Compound; System; Functional; Remark; Shortest edge of the pseudocubic cell [Å]; Middle edge of the pseudocubic cell [Å]; Longest edge of the pseudocubic cell [Å]
antipolar orthorhombic (Pbca) Hf0.5Zr0.5O2 with Sr on 3.12% of the cation sites, compensating vacancies on 1.56% of the O sites and uncompensated vacancies on 1.56% of the O sites; stress-free, one quasi-random Zr16Hf15SrO62 cell; r2SCAN meta-GGA; not checked against measurements; 5.034; 5.108; 5.263